Ni3W3SiP2 (P-62m) by DFT-r2SCAN => density 12.29 g/cc, E_coh 5.82 eV atom⁻¹, electronic density of states at the Fermi level N(E_F) 0.28 per eV per atom
MnWO5 (P-1) by r²SCAN+rVV10 => density 7.34 g/cc, E_hull (compound itself excluded from the hull) 55 meV/atom, E_coh 5.90 eV atom⁻¹
GaAgP2S6 (P-31c) by r²SCAN+rVV10 => density 3.50 g/cc, E_hull (compound itself excluded from the hull) 19 meV/atom, E_coh 3.57 eV atom⁻¹
Zr2NCl2 (P-3m1) by DFT-PBE => density 4.40 g/cc, E_hull (compound itself excluded from the hull) -26 meV/atom, E_coh 5.85 eV atom⁻¹, electronic density of states at the Fermi level N(E_F) 0.24 per eV per atom
orthorhombic CaBr2 by DFT-PBE => density 3.24 g/cc, E_hull (compound itself excluded from the hull) 20 meV/atom, E_coh 3.60 eV atom⁻¹ [measured: density 3.354 g/cm³ (C35), cohesive energy 3.76 eV per atom (heats of formation)]
SrSbAs (P21/m) by r²SCAN+rVV10 => density 5.51 g/cc, E_hull (compound itself excluded from the hull) -3 meV/atom, E_coh 3.49 eV atom⁻¹, electronic density of states at the Fermi level N(E_F) 0.27 per eV per atom
CsFeSnF6 (F-43m) by r²SCAN+U => density 4.22 g/cc, E_hull (compound itself excluded from the hull) 146 meV/atom
CrBa3O5 (I4/mcm) by r²SCAN+U => density 5.81 g/cc
YLiF4 (I4_1/a) by DFT-PBE => density 3.86 g/cc, E_hull (compound itself excluded from the hull) -36 meV/atom, E_coh 5.50 eV atom⁻¹ [measured: density 3.99 g/cm³ (scheelite, 300 K)]
Tc3WHf2 (Ama2) by DFT-r2SCAN => density 13.50 g/cc, E_hull (compound itself excluded from the hull) 81 meV/atom, E_coh 6.92 eV atom⁻¹, electronic density of states at the Fermi level N(E_F) 0.96 per eV per atom
CuIr2Os3 (P-6m2) by DFT-r2SCAN => density 20.43 g/cc, E_coh 7.05 eV atom⁻¹, electronic density of states at the Fermi level N(E_F) 0.72 per eV per atom
CrF4 (I4_1md) by r²SCAN+U => density 3.56 g/cc, E_hull (compound itself excluded from the hull) 12 meV/atom [measured: CrF4 (amorphous): density 2.89 g/cm³]